Calculated properties

Compound  Space group  Theory  Drude plasma frequency [eV]  rms electron group velocity at E_F [×10⁵ m/s]  Product of resistivity and mean free path [×10⁻¹⁶ Ω m²]  Minimum plasma frequency [eV]  Maximum plasma frequency [eV]  ρ_0λ along the best axis [×10⁻¹⁶ Ω m²]
orthorhombic FeNi2  Cmcm  r²SCAN  6.40  5.48  9.24  6.30  6.55  8.07